Computed values

## orthorhombic BaCu₂HfSe₄ (space group I222, #23)
r²SCAN results
remark: without LO-TO splitting
top optical phonon: 277 cm⁻¹

## tetragonal Cs₂MgH₄ (space group I4/mmm, #139), -1.6% uniaxial strain along [100]
r²SCAN results
remark: without LO-TO splitting
top optical phonon: 1048 cm⁻¹

## monoclinic Y₆C₃Se₂S (space group C2/m, #12), at 4.5 GPa
r²SCAN+SOC results
density of states within about 0.4 eV of the Fermi level: 0.074 states/eV per atom

## tetragonal YIn₂GaN₄ (space group P4̄2m, #111)
PET-OMat-S (machine-learned potential) results
bulk modulus: 122 GPa

## alpha-antimony telluride, +2.4% shear strain between [1-100] and [11-20]
vdW-DF2 results
energy relative to the unstrained cell: 1.421 meV/atom
shear stress: 0.499 GPa

## tetragonal Cu₈Co (space group I4/mmm, #139)
PET-OMat-S (machine-learned potential) results
bulk modulus: 147 GPa

## chalcopyrite ZnSiSb₂
HSE results
lowest optical phonon at the zone centre (negative if imaginary): 59.54 cm⁻¹

## ZrAuAl (space group Cmcm)
r²SCAN results
density of states within about 0.4 eV of the Fermi level: 0.649 states/eV per atom
highest zone-centre vibration of the computed cell: 341.2 cm⁻¹

## tetragonal Cu₂ZnHfSe₄ (space group I4̄, #82)
r²SCAN+SOC results
energy of formation: -0.75 eV per atom

## rhombohedral Hf₂PdAl₃ (space group R3̄m, #166)
MACE-MPA-0 (machine-learned potential) results
elastic constant C44: 81.17 GPa
Poisson's ratio (Hill average): 0.252
longitudinal speed of sound in a polycrystal: 5.269 km/s
transverse speed of sound in a polycrystal: 3.035 km/s
elastic Debye temperature: 388.7 K

## orthorhombic Y₄SbS₃ (space group Cmmm, #65)
r²SCAN results
theoretical band gap: 0.00 eV

## PtCu2Al (space group F-43m)
vdW-DF-C09 results
energy of formation: -0.48 eV per atom